Simulation summary

PET-OMat-S (machine-learned potential) gives Li4PbSe2I2 (P4/mmm) a C<sub>44</sub> of 8.08 GPa and a Poisson's ratio from the Hill-averaged bulk and shear moduli of 0.299. PET-OMat-S (machine-learned potential) predicts that Rb<sub>2</sub>PbSnCl<sub>6</sub> (P4/m) has a C<sub>44</sub> of 6.59 GPa and a highest Gamma-point phonon wavenumber of the calculated cell of 221.8 cm⁻¹. PET-OMat-S (machine-learned potential) predicts that CoPtNi (P3m1) has a C<sub>44</sub> of 78.39 GPa. MEAM (force field) predicts that MnFe<sub>2</sub>Ni<sub>2</sub> (I4mm) has a C<sub>44</sub> of 77.31 GPa. SevenNet-0 (machine-learned potential) gives ordered Cd<sub>0.75</sub>Hg<sub>0.25</sub>S<sub>0.25</sub>Te<sub>0.75</sub> (P3m1) a C<sub>44</sub> of 8.83 GPa and a Poisson's ratio from the Hill-averaged bulk and shear moduli of 0.382. MACE-MPA-0 (machine-learned potential) predicts that LaAsO<sub>4</sub> (I4<sub>1</sub>/amd) has a C<sub>44</sub> of 39.57 GPa, a Poisson's ratio from the Hill-averaged bulk and shear moduli of 0.354, a longitudinal sound velocity v<sub>l</sub> (polycrystalline) of 5.619 km s⁻¹, a transverse elastic wave velocity in the polycrystal of 2.671 km s⁻¹ and a Debye temperature from elastic constants of 359.5 K. Stillinger-Weber (force field) predicts that ordered Cd<sub>0.4</sub>Hg<sub>0.2</sub>Zn<sub>0.4</sub>S (R3m) has a C<sub>44</sub> of 29.45 GPa, a Poisson's ratio from the Hill-averaged bulk and shear moduli of 0.304, a longitudinal sound velocity v<sub>l</sub> (polycrystalline) of 4.883 km s⁻¹, a transverse elastic wave velocity in the polycrystal of 2.590 km s⁻¹ and a Debye temperature from elastic constants of 304.2 K. PET-MAD-S 1.6 (machine-learned potential) predicts that Zn<sub>2</sub>C (P4<sub>2</sub>/mnm) has a C<sub>44</sub> of 87.66 GPa and a Poisson's ratio from the Hill-averaged bulk and shear moduli of 0.276.